Hf2Nb2CN3 [R-3m] | GGA-PBEsol | volume 11.1 Å³/atom
Ga4PAs3 [Pm] | PET-OMAD-S (machine-learned potential) | volume 22.0 Å³/atom
Ge3C [R3m] | MACE-MPA-0 (machine-learned potential) | formation energy 0.46 eV/atom
Cd3MgSe4 [R-3m] | PET-OMat-S (machine-learned potential) | volume 23.1 Å³/atom